Mo at the (20-21)[1-210] symmetric tilt grain boundary in hcp Ru, 1.39 solute atoms per nm² by r2SCAN (remark: this method missed its lab check) -> segregation energy at the most favorable segregation site, referenced to the lowest-energy bulk Ru site (negative means segregation is favorable) -0.21 eV